When aluminium antimonide (#194) (+2% biaxial strain in the (0001) plane, other dimensions held) is calculated with HSEsol, the density of states within about 0.2 eV of the Fermi energy is 0.283 states/eV per atom, the average Fermi velocity is 8.738 10⁵ m/s and the mean biaxial stress (tension positive) is 3.004 GPa.
We ran DFT (r2SCAN) on In2Al3PAs4 (#119) (at 6 GPa) and found that its a-axis lattice constant is 4.006 Å, its lattice parameter c is 28.30 Å, its theoretical density is 4.688 g/cm3, its average distance from each atom to its closest neighbor is 2.421 Å, its d_min(In–first shell) is 2.552 Å and its first-shell In bond distance (max.) is 2.554 Å.
When GaInP2 (C2/m) is calculated with AK13, the average electronic part of the relative permittivity is 9.830 and the static refractive index n(0) averaged over directions is 3.135.
When CaAg4P2 (#65) is calculated with hybrid DFT (HSE06), the minimum optical phonon frequency ω_min at the Γ point (imaginary modes negative) is 69.34 cm-1.
We ran mBEEF on CaPt6B2 (P6/mmm) (remark: doubtful: it includes the strain energy of another functional's geometry) and found that its formation energy per atom is -0.65 eV/atom.
When Sc2AlN3 (#139) (+0.75% uniaxial strain along [001]) is calculated with QSGW, the calculated lowest direct bandgap is 1.988 eV.
We ran DFT (PBEsol) on Y2In2Se3S3 (#1) and found that its calculated energy band gap is 1.37 eV.
When Al2S2Te (#109) is calculated with DFT (PBEsol), the elastic stiffness coefficient c33 is 52.06 GPa, the elastic stiffness coefficient c44 is 21.83 GPa, the ω_max(Γ) of the simulation cell is 474.6 cm-1, the Voigt-Reuss-Hill Poisson ratio ν_VRH is 0.209, the isotropic aggregate V_P is 4.082 km/s and the speed of sound (shear waves, polycrystal) is 2.475 km/s.
We ran optB88-vdW on Ba2CaMgN8 (#5) (remark: doubtful: it includes the strain energy of another functional's geometry) and found that its energy relative to the composition-weighted average of BaCaN4 and BaMgN4 in their C2 forms is 32.69 meV per atom.
We ran SevenNet-0 (machine-learned potential) on BeHg3Te4 (P3m1) (remark: without LO-TO splitting) and found that its ω_max(Γ) is 449 cm-1.
When SrCa2LaNi (P4/mmm) is calculated with r2SCAN+SOC, the mean atomic volume is 36.4 Å^3/atom.
We ran PBEsol on HSE06 bands + spin-orbit coupling on HfZrS4 (#164) (+2.25% biaxial strain in the (0001) plane) and found that its electron mobility (directional average, 300 K) is 12.34 cm2/V·s, its electron mobility (strain-plane average, 300 K) is 18.08 cm2/V·s, its out-of-plane component of the electron mobility μ_n under in-plane strain (300 K) is 0.851 cm2/V·s, its orientation-averaged mobility of holes at 300 K is 21.50 cm2/V·s, its mean in-plane hole mobility at 300 K (plane of strain) is 9.356 cm2/V·s and its component of the hole mobility tensor normal to the strained plane at 300 K is 45.78 cm2/V·s.
When Sr4Sb3AsH4 (#8) is calculated with DFT (r2SCAN), the theoretical density is 4.313 g/cm3, the average distance from each atom to its closest neighbor is 2.052 Å, the a-axis lattice constant is 9.200 Å, the b-axis length is 9.952 Å, the lattice parameter c is 7.622 Å and the lattice parameter β (conventional cell) is 118.7 degrees.
When LaCu2B2C (#139) is calculated with PET-MAD-S 1.6 (machine-learned potential), the mean atomic volume is 12.3 Å^3/atom.
We ran DFT (r2SCAN) on Ga3AlN3P (#160) and found that its mean atomic volume is 13.2 Å^3/atom.
We ran DFT (r2SCAN) on Ag5Al (P4/mmm) (at 3 GPa) (remark: without LO-TO splitting) and found that its ω_max(Γ) is 258 cm-1.
We ran DFT (PBEsol) on MgCd3S4 (P-43m) (-2.4% biaxial strain in the (001) plane, other dimensions held) and found that its minimum optical phonon frequency ω_min at the Γ point (imaginary modes negative) is 43.84 cm-1.
When MnSi4 (#229) (on the lattice of MnGe4) is calculated with DFT-LDA (remark: without LO-TO splitting), the ω_max(Γ) is 363 cm-1.
When Ag3TiAl4 (#123) (on the lattice of Ag3CoAl4) is calculated with hybrid DFT (HSE06) (remark: without LO-TO splitting), the ω_max(Γ) is 347 cm-1.
We ran DFT (r2SCAN) on Al2Ga2SbAs3 (#25) (-0.75% biaxial strain in the (001) plane) and found that its mean atomic volume is 24.1 Å^3/atom.
When ScAlN2 (R3m) (+2% biaxial strain in the (0001) plane) is calculated with hybrid DFT (HSE06), the calculated energy band gap is 4.14 eV.
We ran DFT (r2SCAN) on CaLaGaSi (#38) and found that its electrical resistivity at 300 K is 50.1 μΩ·cm.
When RuAgO3 (#47) is calculated with MACE-MPA-0 (machine-learned potential), the minimum optical phonon frequency ω_min at the Γ point (imaginary modes negative) is 81.74 cm-1.
We ran PET-MAD-S 1.6 (machine-learned potential) on Ag2ZnSiO4 (#7) (remark: without LO-TO splitting) and found that its ω_max(Γ) is 906 cm-1.
We ran hybrid DFT (HSE06) on Ba2SrAs2 (#164) (-1.5% biaxial strain in the (0001) plane) and found that its mean atomic volume is 36.2 Å^3/atom.
When NaIBr2 (C2/m) is calculated with DFT (PBEsol) (remark: doubtful), the static relative permittivity is 7.8.
When TlSe-type InGaTe2 (-2% biaxial strain in the (110) plane) is calculated with DFT (r2SCAN), the E_strain is 4.704 meV per atom and the mean biaxial stress (tension positive) is -1.256 GPa.
When Al2PAs (#12) is calculated with DFT-LDA, the calculated energy band gap is 0.42 eV.
We ran HSE06+D3(BJ) on Zn2Cl3Br (#25) and found that its effective mass of electrons is 0.35 mₑ.
We ran MS0 on AgPN2 (#122) (at 16 GPa) and found that its calculated energy band gap is 2.42 eV.
We ran hybrid DFT (HSE06) on PbLa2SnO6 (R3) and found that its elastic stiffness coefficient c13 is 71.21 GPa, its elastic stiffness coefficient c33 is 76.12 GPa, its elastic stiffness coefficient c44 is 42.79 GPa, its Voigt-Reuss-Hill Poisson ratio ν_VRH is 0.324, its isotropic aggregate V_P is 4.469 km/s and its speed of sound (shear waves, polycrystal) is 2.279 km/s.
We ran DFT-LDA on Mg6SeS5 (#189) (remark: doubtful: it includes the strain energy of another functional's geometry) and found that its energy relative to the composition-weighted average of MgSe and MgS in their P63/mmc forms is 6.810 meV per atom.